tetragonal P42/nmc HfO2 with Gd substituting 6.25% of the cation sites and charge-compensating vacancies on 1.56% of the O sites, lattice-matched to the polar phase's (001) plane under 0% biaxial strain, own minimum-energy orientation, cation disorder from a single Hf30Gd2O63 SQS by r²SCAN+rVV10 (remark: the tetragonal cell is distorted, and is tetragonal only on average) -> ⟨Z*⟩ of Gd 4.02 e, ⟨Z*⟩ of Hf 5.18 e, ⟨Z*⟩ of O -2.60 e
tetragonal (P42/nmc) Hf0.5Zr0.5O2 with Gd on 3.12% of the cation sites, Sc on 3.12% of the cation sites and compensating vacancies on 1.56% of the O sites, stress-free, one quasi-random Hf15Zr15GdScO63 cell by r²SCAN+rVV10 -> ⟨Z*⟩ of Gd 4.03 e, ⟨Z*⟩ of Hf 5.30 e, ⟨Z*⟩ of Zr 5.38 e, ⟨Z*⟩ of Sc 3.90 e, ⟨Z*⟩ of O -2.67 e
Gd-doped monoclinic ZrO2 (P21/c) with Gd on 6.25% of cation sites and charge-compensating vacancies on 1.56% of O sites, lattice-matched to the polar phase's (111) plane under +1% biaxial strain, own minimum-energy orientation, cation disorder from a single Zr30Gd2O63 SQS by r²SCAN+rVV10 -> ⟨Z*⟩ of Gd 3.99 e, ⟨Z*⟩ of Zr 5.29 e, ⟨Z*⟩ of O -2.65 e
gadolinium- and fluorine-doped tetragonal Hf0.5Zr0.5O2 (space group P42/nmc) with Gd on 6.25% of the cation sites and F on 3.12% of the anion sites, no applied stress, one SQS realization with cell contents Hf15Zr15Gd2O62F2 by r²SCAN+rVV10 -> ⟨Z*⟩ of Gd 4.05 e, ⟨Z*⟩ of Hf 5.26 e, ⟨Z*⟩ of Zr 5.37 e, ⟨Z*⟩ of O -2.65 e, ⟨Z*⟩ of F -1.59 e
Gd-doped polar orthorhombic Hf0.5Zr0.5O2 (Pca2₁) with Gd on 12.5% of cation sites and charge-compensating vacancies on 3.12% of O sites, (111) film, 0% epitaxial strain, one Hf14Zr14Gd4O62 SQS supercell by r²SCAN+rVV10 -> ⟨Z*⟩ of Gd 4.01 e, ⟨Z*⟩ of Hf 5.17 e, ⟨Z*⟩ of Zr 5.28 e, ⟨Z*⟩ of O -2.62 e
polar orthorhombic (Pca21) ZrO2 with Gd on 6.25% of the cation sites, Sc on 6.25% of the cation sites and compensating vacancies on 3.12% of the O sites, stress-free, one quasi-random Zr28Gd2Sc2O62 cell by r²SCAN+rVV10 (remark: a more distorted form of the stress-free polar phase is lower) -> ⟨Z*⟩ of Gd 4.01 e, ⟨Z*⟩ of Zr 5.31 e, ⟨Z*⟩ of Sc 4.01 e, ⟨Z*⟩ of O -2.66 e